Computed values

ZrTaC2 (P4/mmm) / PBE (remark: without LO-TO splitting) / highest-frequency Γ mode without LO–TO splitting 616 cm-1